DFT results

Formula  Space group  System  Theory  Remark  Result
Pd3As  No. 82  biaxially strained by +2% in the (001) plane  PBE  -  N(E) within ~0.4 eV of E_F 0.440 states/eV per atom
CrTiRu2O8  No. 10  keeping the WTiRu2O8 lattice  PBEsol  doubtful  N(E) within ~0.4 eV of E_F 0.717 states/eV per atom
SbB7N8  No. 187  keeping the AlB7N8 lattice  LDA  -  N(E) within ~0.4 eV of E_F 0.062 states/eV per atom
In2AlB3As6  No. 174  -  LDA  doubtful  N(E) within ~0.4 eV of E_F 0.124 states/eV per atom
Ta3WC2  No. 164  ordered, space group P-3m1, 25% unlike pairs  TPSS  -  N(E) within ~0.4 eV of E_F 0.307 states/eV per atom
VNbO4  No. 47  FM  PBE  -  N(E) within ~0.4 eV of E_F 0.521 states/eV per atom; spin polarization near E_F 68.54 %; largest single-site spin moment (m_max) 1.565 Bohr magnetons
MoNbN2  P321  -  PBEsol  -  N(E) within ~0.4 eV of E_F 0.532 states/eV per atom
HfZr3N4  P-3m1  P-3m1 order with 25% unlike pairs  LDA  -  N(E) within ~0.4 eV of E_F 0.265 states/eV per atom
Ag2V3S6Te  P-62m  -2.4% uniaxial strain along [1-100]  MS2  -  N(E) within ~0.4 eV of E_F 0.434 states/eV per atom
Ta2MoS8  No. 65  -  r2SCAN+rVV10  -  N(E) within ~0.4 eV of E_F 0.502 states/eV per atom
Pd2SiO4  No. 227  -  PBEsol  -  N(E) within ~0.4 eV of E_F 1.032 states/eV per atom
CdS  No. 187  -  rSCAN  -  N(E) within ~0.4 eV of E_F 0.105 states/eV per atom
Ir5NiGe3Si3  No. 44  keeping the Co5NiGe3Si3 lattice  LDA  -  N(E) within ~0.4 eV of E_F 0.523 states/eV per atom
Ti8CN3  No. 21  +3% (001) biaxial strain, out-of-plane dimension fixed  PBE  -  N(E) within ~0.4 eV of E_F 0.528 states/eV per atom
InGa5NAs5  No. 156  -  PBE  -  N(E) within ~0.4 eV of E_F 0.088 states/eV per atom
Mo3VS7Se  No. 156  biaxially strained by -1.5% in the (0001) plane  LDA  -  N(E) within ~0.4 eV of E_F 0.228 states/eV per atom; largest single-site spin moment (m_max) 0.002 Bohr magnetons
MnFe6Co  I4/mmm  -  r2SCAN+rVV10  -  N(E) within ~0.4 eV of E_F 0.721 states/eV per atom; spin polarization near E_F -52.37 %; largest single-site spin moment (m_max) 3.215 Bohr magnetons
Ta5W5N12  No. 150  strained +4.5% in shear between [11-20] and [1-100]  PBEsol  -  N(E) within ~0.4 eV of E_F 0.324 states/eV per atom; strain energy E_s 7.032 meV per atom; shear stress 5.761 GPa
RuCo2NiSi8  No. 160  -1% strain applied along the [0001] axis  PBE  -  N(E) within ~0.4 eV of E_F 0.328 states/eV per atom; strain energy E_s 1.004 meV per atom; σ (uniaxial, tension positive) -2.241 GPa
CoWP  No. 62  strained +1.5% in shear between [100] and [010]  r2SCAN+rVV10  doubtful: the average over energy may be far from the value at the Fermi level itself, and can even change the other way  N(E) within ~0.4 eV of E_F 0.583 states/eV per atom
CoCuAl  Pm  at 7.5 GPa  PBE  -  N(E) within ~0.4 eV of E_F 0.798 states/eV per atom; spin polarization near E_F -35.25 %; largest single-site spin moment (m_max) 0.894 Bohr magnetons
Ti2Pt2GeSi  No. 31  -  r2SCAN  doubtful: the average over energy may be far from the value at the Fermi level itself, and can even change the other way  N(E) within ~0.4 eV of E_F 0.386 states/eV per atom
NbZr3O8  I4/mmm  at 1.5 GPa  PBE  -  N(E) within ~0.4 eV of E_F 0.337 states/eV per atom
W2Ta2Ge3Si5  No. 6  -  SCAN  -  N(E) within ~0.4 eV of E_F 0.243 states/eV per atom
AuO2  No. 227  -  r2SCAN  doubtful  N(E) within ~0.4 eV of E_F 0.877 states/eV per atom
TaNbO4  No. 47  -2.4% strain applied along the [010] axis  r2SCAN  -  N(E) within ~0.4 eV of E_F 0.423 states/eV per atom; σ (uniaxial, tension positive) -10.60 GPa
B2NAs  Pm  +1.5% shear strain between [001] and [010]  r2SCAN  -  N(E) within ~0.4 eV of E_F 0.111 states/eV per atom; strain energy E_s 1.100 meV per atom; shear stress 2.302 GPa
BaSrHfNbO6  No. 119  -  AM05  -  N(E) within ~0.4 eV of E_F 0.225 states/eV per atom
HfRu2IrO8  No. 47  +4.5% (100) biaxial strain, out-of-plane dimension fixed  PBEsol  -  N(E) within ~0.4 eV of E_F 0.659 states/eV per atom
WNb3Se7Te  No. 156  -  GFN1-xTB (tight binding)  -  N(E) within ~0.4 eV of E_F 0.843 states/eV per atom
LiPbTiH6  No. 129  -  AM05  -  N(E) within ~0.4 eV of E_F 0.329 states/eV per atom; spin polarization near E_F 60.76 %; largest single-site spin moment (m_max) 0.563 Bohr magnetons
Ti12Zn2TlSn  No. 187  -  PBEsol  -  N(E) within ~0.4 eV of E_F 1.169 states/eV per atom